formula, system, theory, remark, "log10 of the first-order rate constant for reaction of the adsorbed species, in s⁻¹, at 250 °C"
clean (100) surface of TiN, "reaction Mo(CO)6 → Mo(CO)5* + CO* at a full inhibitor layer of methanethiol (bound by MeSH → CH3S* + ½ H2; 6.2 per nm²), 1.78 nm² supercell, gas pressure 10 Pa", transition-state theory on rev-vdW-DF2//r²SCAN+rVV10, "not checked against measurements; from a constrained structure, not a true saddle; with estimated vibrations", -23.2